r2SCAN run on C40 CrSi2 in P6222, -0.5% biaxial strain in the (0001) plane finished: calculated smallest direct gap = 0.819 eV; vs measured: unstrained CrSi2 (P6222): smallest direct gap 0.67 eV (optical absorption)
PBEsol on HSE06 bands + spin-orbit coupling run on monoclinic indium(II) selenide finished: directionally averaged electron mobility at 300 K = 179.0 cm²/Vs, one-third of the trace of the hole mobility tensor at 300 K = 139.7 cm²/Vs; vs measured: InSe (hexagonal): electron mobility 900 cm²/(V s); InSe (phase not stated): hole mobility 5 cm²/(V s)
LDA run on TaPd₂Al in P4/mmm, #123, ε_biax = +1% in the (001) plane finished: N(E) within ~0.2 eV of EF = 0.605 states/eV per atom, ⟨vF⟩ = 5.368 10⁵ m/s, strain energy = 1.660 meV per atom, ⟨σ∥⟩ (tension positive) = 1.988 GPa
MACE-MPA-0 (machine-learned potential) run on LaYPt₂ in Amm2, #38, ε_biax = +0.8% in the (001) plane finished: strain energy = 1.079 meV per atom, ⟨σ∥⟩ (tension positive) = 0.889 GPa
TASK run on RbMgInCl₆ in P312, #149 finished: CBM effective mass = 1.80 m₀
PBEsol run on Ti₃WZn₂ in P4/mmm, #123 finished: N(E) within ~0.2 eV of EF = 0.793 states/eV per atom, G_VRH = 60.66 GPa, Young's modulus (Voigt–Reuss–Hill average) = 159.2 GPa, elastic constant C11 = 205.1 GPa, elastic constant C12 = 132.1 GPa, elastic constant C13 = 110.4 GPa
LDA run on 1T-SiTe2 in P-3m1, -1.2% biaxial strain in the (0001) plane finished: min. optical phonon freq. at Γ (imag. as negative) = 85.16 cm-1
optB88-vdW run on Ti₂NbSn in P4/mmm, #123 finished: N(E) within ~0.2 eV of EF = 0.758 states/eV per atom, ⟨vF⟩ = 3.468 10⁵ m/s